Calculated properties

HSE06 gives AgInTe2 (space group P-4m2) a calculated lowest direct band-gap energy E_dir of 0.663 eV. Experiment gives AgInTe2 (I-42d) a smallest direct gap of 1.12 eV (300 K, absorption).
Stillinger-Weber (force field) predicts that orthorhombic Cd2ZnS3 (space group Imm2) has an atomic volume of 23 Å3/atom.
r2SCAN gives rhombohedral Cd3Zn2S4Se (space group R3m) (-1.5% uniaxial deformation along [11-20], cell otherwise fixed) (remark: without LO-TO splitting) a highest Γ-point phonon frequency of 339 cm⁻¹.
r2SCAN gives tetragonal Ca2IrH5 (space group I4mm) an atomic volume of 12 Å3/atom.
PET-OMat-S (machine-learned potential) predicts that In5P4Sb (space group I-4) has a B0 of 52 GPa.
PBEsol predicts that monoclinic CdPbC4N4S4 (space group C2) has a Debye temperature ΘD from the average sound velocity of 152.3 K.
r2SCAN predicts that orthorhombic Zr3SiSe (space group Cmcm) (+2.4% equibiaxial strain in (001), other strain components zero) has an average nearest-neighbour interatomic distance of 2.682 angstrom, a shortest bond length from Zr to its first coordination sphere of 2.560 angstrom and a d_max from Zr to its first coordination shell of 2.846 angstrom.
r2SCAN+SOC gives LuAu4Sn (space group P6/mmm) a formation enthalpy of -0.4 eV atom⁻¹.
GAM gives rhombohedral In2GaAl2Sb5 (space group R3m) (at 0.5 GPa) (remark: without LO-TO splitting) a highest Γ-point phonon frequency of 299 cm⁻¹.
LDA+U predicts that trigonal SrCoO6Br (space group P312) (keeping the SrCoO6I lattice) has a calculated energy gap of 1.1 eV.
r2SCAN predicts that monoclinic tin sesquioxide (space group P2_1/c) (-2.25% equibiaxial strain in (001), other strain components zero) has a static εr of 18.
LDA gives rhombohedral Ge2Si2C (space group R3m) a near-Fermi-level density of states (DOS, window half-width ≈ 0.2 eV) of 0.126 states/eV per atom.
HSE06 predicts that orthorhombic MgCdSe2 (space group Pmc2_1) (remark: doubtful: it includes the strain energy of another functional's geometry) has a formation enthalpy of -1.1 eV atom⁻¹.
PBEsol predicts that tetragonal Zn5Al2S8 (space group I-4m2) has a calculated lowest direct band-gap energy E_dir of 2.379 eV.
RPA@r2SCAN gives trigonal W2MoSiC4 (space group P3m1) a formation enthalpy of 0.4 eV atom⁻¹.
PBEsol predicts that tetragonal AgAlSnS4 (space group I-4) has a C33 of 49.67 GPa, a C44 of 25.56 GPa, an isotropic Poisson ratio (VRH) of 0.287, a speed of sound (longitudinal, polycrystalline) of 3.827 km/s, a transverse sound velocity vt of the polycrystalline aggregate of 2.090 km/s and a Debye temperature ΘD from the average sound velocity of 243.4 K.